Si3Ti2 [Fmmm]
functional: r2SCAN, from the Fermi surface
mean free-carrier plasma frequency ωpl: 2.34 eV

C5HfZr5 [Cm]
functional: r2SCAN
formation enthalpy: -1.0 eV/atom

AgCd2InSe4 [I-42m], (102) surface
functional: r2SCAN+rVV10
γ_surf: 0.5 J/m2

AlGaSb2 [P-4m2]
functional: HSEsol
atomic volume: 28 Å3/atom

N2TeTh2 [I4/mmm]
functional: rev-vdW-DF2
theoretical band gap: 1.6 eV

Ba2NiO6Te [R-3m]
functional: r2SCAN
ρ_calc: 6.63 g cm⁻³
ΔE vs. competing phases: -34 meV/atom
crystal binding energy relative to isolated atoms: 4.92 eV/atom

O5SbV [Cc]
functional: r2SCAN
atomic volume: 14 Å3/atom

CdLiO4P [Pna21]
functional: r2SCAN
ρ_calc: 4.39 g cm⁻³
ΔE vs. competing phases: -1 meV/atom
crystal binding energy relative to isolated atoms: 4.74 eV/atom

Cd5OS4 [I-4m2]
functional: Boltzmann equation in r2SCAN
off-diagonal fraction κOD/κL at 300 K (BTE, r2SCAN): 2.04 %
lattice thermal conductivity anisotropy κ_max/κ_min at 300 K (r2SCAN): 1.54
lowest directional κL at 300 K (r2SCAN): 4.33 W m⁻¹ K⁻¹
r2SCAN average phonon linewidth-to-frequency ratio at 300 K: 1.3 %
directionally averaged lattice thermal conductivity κL at 300 K from the r2SCAN phonon BTE: 5.89 W m⁻¹ K⁻¹

AlMoZr [Cmcm]
functional: r2SCAN
net magnetization: 0.0 μB/atom

BaO3Sr2 [Immm]
functional: HSE06
theoretical band gap: 3.9 eV

HgSe3Zn2 [Cc]
functional: DD-r2SCANH with spin-orbit coupling
theoretical band gap: 1.5 eV